Computed values

hybrid DFT (HSE06) gives substitutional oxygen on the nitrogen site adjacent to substitutional zinc on the gallium site in gallium nitride (GaN) (lowest formation energy configuration for each q) (remark: not checked against measurements) a V_rel (q = 0) of 1.7 Å³, a strain derivative of the formation energy in charge state 0 under tensile biaxial strain in the (001) plane of -38 meV/%, a rate of change of the formation energy with uniaxial-stress tensile strain along [100], q = 0, lowest value over orientations of -14 meV/% and a strain sensitivity of the defect formation energy under [100] uniaxial tensile stress, signed maximum over orientations (q = 0) of -10 meV/%.
B3LYP-D4/C-PCM with 12 explicit outer waters predicts that aqueous [WO2(C4H4O5)(OH)]⁻ (octahedral, singlet, ligand bound by 1 alcohol O and 2 carboxyl O, protonated at carboxyl O; ligand, in any protonation state: L-malate) has a mean W–O bond length (alcohol O of the ligand) of 1.954 Å, a mean tungsten–carboxyl oxygen bond length of 2.301 Å, an average W=O bond length of 1.754 Å, a mean bond length ⟨W–OH⟩ of 1.912 Å, a number of solute–H···OH₂ hydrogen bonds to the outer waters of 2 and a count of accepted hydrogen bonds from outer-sphere water of 7.
DFT (PBEsol) gives a 4-atom gold cluster supported on monolayer PtSe2 in the 1T phase (not reacted with the substrate) (remark: the same calculation in r2SCAN+rVV10 missed its lab check) an E(heaped or upright) − E(flat-lying) of -0.34 eV.
binary-encounter-Bethe (BEB) theory on Hartree-Fock orbitals with an ωB97M-V threshold predicts that gaseous Te(OH)(OtBu) (name: (tert-butoxo)(hydroxo)tellurium) (remark: this method missed its lab check) has a total electron-impact ionization cross section at the peak of 18.0 Å².
ωB97M-V//r²SCAN+rVV10 gives the etch step SF4(g) → F (on 1 Si) + SF3 (on 1 C) (SF4 breaking its S-F bond) on bare 4H-SiC(11-20) (in-plane supercell area: 1.07 nm2) (remark: not checked against measurements) a product energy with respect to the separated reactants of -2.76 eV.
DLPNO-CCSD(T)/CBS//B3LYP-D4 plus ωB97M-V/SMD solvation gives the bond-cleaving attack of F⁻ in water on the Ge–N bond of GeF3-NH2 (a model cluster for an oxidized Ge nitride surface) (3 additional explicit water molecules, 1 M etchant, associative mechanism) (remark: this method missed its lab check; the change with temperature is unreliable) a log10 of the per-bond transition state theory rate in s⁻¹ at 80 °C in 1 M etchant of 3.2.
DFT (r2SCAN) gives polar o-HfO2 co-doped on the cation sublattice with Sr (3.12%) and Nb (6.25%) (zero pressure, single Hf29Nb2SrO64 SQS realization, uniform (no nucleation or domain walls) switching through the tetragonal phase) (remark: the same calculation in r2SCAN+rVV10 missed its lab check; real films switch at far lower fields) an intrinsic coercive field from the maximum slope of the switching path, forward of 14.5 MV/cm and an intrinsic coercive field from the maximum slope of the switching path, backward of 14.0 MV/cm.
r²SCAN+rVV10//rev-vdW-DF2 gives the reaction HfCpNCl2* → HfNCl2* + (Cp)* on Hf/N-terminated HfN(100) (remark: the same calculation in rev-vdW-DF2 missed its lab check; the saddle is mainly another motion than the bond's breaking) an ETS − EIS, with the adsorbed reactant as initial state of 2.00 eV.